Simulation summary

Calculations on the (10-11) surface of AuAg4 (space group R-3m) (7.4 Å film) with DFT (r2SCAN) yield a ⟨dNN⟩ of 2.829 Å, a film thickness (nucleus to nucleus) of 6.557 Å and a shortest interatomic distance d_min of 2.814 Å.

With DFT (PBEsol), we obtain for the (11-20) surface of Mg4IrRhGe2 (space group P-6m2) (10.7 Å film) a computed VBM–CBM gap of 0.0 eV.

With DFT (PBEsol), we obtain for Cu4Al3 (space group R3m) an atomic volume of 13 A^3/atom.

Calculations on KLi6BiO6 (space group R-3m) with hybrid DFT (HSE06) yield a computed highest occupied to lowest unoccupied eigenvalue gap of 3.203 eV.

Calculations on SrFeO2Cl (space group C2/m) with DFT (r2SCAN) (remark: not the ground state) yield an E_f of -2.3 eV/atom.

With DFT-LDA, we obtain for Hg substituting for Ga in SrPtGa (space group P63/mmc) (1 in 8) a near-Fermi-level density of states (DOS, window half-width ≈ 0.4 eV) of 0.538 states/eV per atom.

Calculations on the (111) face of Na2PdH6 (space group Fm-3m) (12.5 Å film) with hybrid DFT (HSE06) yield a film thickness (nucleus to nucleus) of 10.35 Å and a shortest interatomic distance d_min of 1.615 Å.

With DFT (r2SCAN), we obtain for N substituting for O (next to 2 Nb) in NaBa3Nb2O9 (space group P-3m1) (1 in 18) a substitution energy of 5.0 eV.

Calculations on the (100) face of SrPd2GaSi (space group P4/nmm) (8.6 Å film) with DFT-LDA yield a WF of 3.8 eV.

Calculations on Ca3Ag2Al7 (space group R-3m) with r2SCAN-L yield a near-Fermi-level density of states (DOS, window half-width ≈ 0.4 eV) of 0.382 states/eV per atom.

With HISS, we obtain for the (100) face of TaNb2Ru5 (space group Pbam) (8.1 Å film) a near-Fermi-level density of states (DOS, window half-width ≈ 0.2 eV) of 0.413 states/eV per atom.

With DFT (PBEsol), we obtain for Pt substituting for Nb in δ′-NbN (space group P63/mmc) (1 in 18) a substitution energy of 5.2 eV.